Crystal  Space group  Functional  Bulk elastic modulus [GPa]
PdCu2Ag  P4/mmm  r2SCAN  149
Ca3MnP3  Imm2  r2SCAN  58